Computed values

Formula; Space group; Case; experiment; Method; Calculated minimum vertical band gap [eV]
monoclinic CuGaSSe; Cc; ε_biax = +1.5% in the (001) plane; unstrained CuGaSSe (I-42d): optical gap = 1.92 eV (temperature not clearly stated, probably 77 K, absorption); HSE06+D3(BJ)-ATM; 1.467
B1 sodium iodide; -; +2.4% biaxial (110) strain at constant perpendicular cell length; unstrained NaI (rock salt, Fm-3m): band gap = 5.9 eV (mostly low-temperature values); GLLB-SC; 6.586
Sc3Al2N5; Immm; +1% biaxial strain in the (001) plane, other dimensions held; -; DFT (PBE); 1.090
rhombohedral ordered AlAs0.5P0.5; R3m; -; -; HSE06 hybrid DFT; 3.013